DFT (PBE) run on Cs2NaLuCl6 double perovskite finished: lowest optical phonon at the zone centre (negative if imaginary) = 20.97 cm⁻¹, mean electronic relative permittivity = 2.712, long-wavelength refractive index (mean over directions) = 1.647, birefringence (extraordinary less ordinary index) = 0.000
PBE+D3(BJ) run on PbBrI (space group F-43m, No. 216), at 4 GPa finished: lowest optical phonon at the zone centre (negative if imaginary) = 75.73 cm⁻¹
DFT (LDA) run on cubic AgTaO3, -2% (001) biaxial strain finished: lowest optical phonon at the zone centre (negative if imaginary) = -141.9 cm⁻¹
PBE+D3(BJ) run on portlandite (CaH2O2) finished: lowest optical phonon at the zone centre (negative if imaginary) = 249.8 cm⁻¹, mean electronic relative permittivity = 2.734, long-wavelength refractive index (mean over directions) = 1.653 [experimental value: refractive index 1.574 (at 589 nm)]
DFT (PBEsol) run on YAlSe3 (space group Pm-3m), at 2.5 GPa (remark: doubtful) finished: lowest optical phonon at the zone centre (negative if imaginary) = -122.4 cm⁻¹
DFT (PBE) run on ScBiAl2O6 (space group R3, No. 146), [0001] axis strained uniaxially by +1.6% finished: lowest optical phonon at the zone centre (negative if imaginary) = 129.6 cm⁻¹, mean electronic relative permittivity = 5.195, long-wavelength refractive index (mean over directions) = 2.279, birefringence (extraordinary less ordinary index) = -0.025
DFT (PBEsol) run on ordered Cd0.5Zn0.5S (space group R3m, No. 160) finished: lowest optical phonon at the zone centre (negative if imaginary) = 55.26 cm⁻¹
PET-MAD-S 1.6 (machine-learned potential) run on ordered CdGa1.5Al1.5 (space group P-4m2, No. 115) finished: lowest optical phonon at the zone centre (negative if imaginary) = 43.72 cm⁻¹
DFT (PBEsol) run on ordered Mg0.2Hg0.8S (space group I-4m2, No. 119) finished: lowest optical phonon at the zone centre (negative if imaginary) = 22.73 cm⁻¹
PET-OMAD-S (machine-learned potential) run on TiO2 (space group P3_221, No. 154) finished: lowest optical phonon at the zone centre (negative if imaginary) = 32.38 cm⁻¹
GFN1-xTB (tight binding) run on SnGe7Si4 (space group P3m1, No. 156) finished: lowest optical phonon at the zone centre (negative if imaginary) = 26.92 cm⁻¹
SevenNet-l3i5 (machine-learned potential) run on Ca2TiSnO6 (space group P4/mmm, No. 123) finished: lowest optical phonon at the zone centre (negative if imaginary) = -170.5 cm⁻¹
DFT (PBEsol) run on Nb2O5 (space group I4/mmm, No. 139) finished: lowest optical phonon at the zone centre (negative if imaginary) = -177.2 cm⁻¹
DFT (LDA) run on CdCl2-type NiCl2 finished: lowest optical phonon at the zone centre (negative if imaginary) = 185.5 cm⁻¹
PET-OMat-S (machine-learned potential) run on Al3RhN (space group Pm-3m, No. 221) finished: lowest optical phonon at the zone centre (negative if imaginary) = 78.63 cm⁻¹
PET-OMat-S (machine-learned potential) run on Hg6SSe2Te3 (space group P3m1, No. 156) finished: lowest optical phonon at the zone centre (negative if imaginary) = 14.10 cm⁻¹
DFT (PBEsol) run on tetragonal BaTiO3 finished: lowest optical phonon at the zone centre (negative if imaginary) = -118.6 cm⁻¹
DFT (PBEsol) run on KAg3Li4S4 (space group P-43m, No. 215) finished: lowest optical phonon at the zone centre (negative if imaginary) = 36.35 cm⁻¹
DFT (PBEsol) run on wurtzite ZnSe (space group P6_3mc, No. 186), +1% (0001) biaxial strain finished: lowest optical phonon at the zone centre (negative if imaginary) = 51.98 cm⁻¹
DFT (PBE) run on AuInSeTe (space group P3m1, No. 156) finished: lowest optical phonon at the zone centre (negative if imaginary) = 20.68 cm⁻¹
DFT (PBEsol) run on In3AlGa2P6 (space group P31m, No. 157), -1% (0001) biaxial strain finished: lowest optical phonon at the zone centre (negative if imaginary) = 61.77 cm⁻¹
DFT (r2SCAN) run on MoS2, sheet, +3% uniaxial strain along a shortest lattice vector, other dimensions held finished: lowest optical phonon at the zone centre (negative if imaginary) = 276.0 cm⁻¹
MACE-MPA-0 (machine-learned potential) run on AgInO2 (space group P3m1) finished: lowest optical phonon at the zone centre (negative if imaginary) = 33.95 cm⁻¹
SevenNet-0 (machine-learned potential) run on In3BN4 (space group P3m1, No. 156) finished: lowest optical phonon at the zone centre (negative if imaginary) = -177.3 cm⁻¹
MACE-MPA-0 (machine-learned potential) run on ordered Ga2.5Al0.5NP2 (space group Cm, No. 8) finished: lowest optical phonon at the zone centre (negative if imaginary) = 83.28 cm⁻¹
CHGNet 0.3.0 (machine-learned potential) run on BaMn2O3 (space group Cmmm) (remark: doubtful: it relaxed to a cell whose proportions differ from the given one's by over 8%) finished: lowest optical phonon at the zone centre (negative if imaginary) = -88.83 cm⁻¹
PBE+D3(BJ) run on hexagonal Na3Sb (space group P63/mmc), +1.5% biaxial strain in the (0001) plane finished: lowest optical phonon at the zone centre (negative if imaginary) = 43.35 cm⁻¹
optB88-vdW run on GaAs, [110], [001] shear strain component = +6.75% finished: lowest optical phonon at the zone centre (negative if imaginary) = 243.9 cm⁻¹
PET-MAD-S 1.6 (machine-learned potential) run on Hf2Zr2C3N (space group R-3m, No. 166) finished: lowest optical phonon at the zone centre (negative if imaginary) = 80.46 cm⁻¹
Stillinger-Weber (force field) run on hexagonal CdSe, +1.5% (0001) biaxial strain finished: lowest optical phonon at the zone centre (negative if imaginary) = 73.38 cm⁻¹
PET-OMat-S (machine-learned potential) run on Fe3CoPt3Ni5 (space group Pmmm) finished: lowest optical phonon at the zone centre (negative if imaginary) = 89.80 cm⁻¹
SevenNet-0 (machine-learned potential) run on AlIn2GaO6 (space group R3) finished: lowest optical phonon at the zone centre (negative if imaginary) = 128.8 cm⁻¹